Within vdW-DF2, K2MgGeSe2S2 [C2] is found to have a mixing energy relative to K2MgGeSe4 and K2MgGeS4 in the I-42m structure of 6.576 meV atom⁻¹.